Li₂B₁₂H₁₂ in No. 202, (310) facet
functional: DFT-r2SCAN
remark: perhaps lowered by a distortion
specific surface energy: 0.04 J m⁻²